crystal  system  functional  remark  (+1/0) transition level above the valence band maximum under -2% biaxial (001) in-plane strain, for the lowest-energy orientation [eV]
zincblende GaAs  (Ga_As–B_Ga) defect complex, in its lowest form at each charge  DFT-HSE06  the spin is unsure; it may have changed its form; a charge isn't stable at this strain  -0.010